1. Ga3AlIn4S4Se4 (Pm): PBE+rVV10L (remark: doubtful: it includes the strain energy of another functional's geometry) energy of mixing from InGaSSe and InAlSSe in the Pm structure -4.835 meV/atom